First-principles data

PET-OMAD-S (machine-learned potential) predicts that In$_{2}$LaN$_{3}$ (P$\bar{3}$m1) has a C$_{44}$ of 74.23 GPa.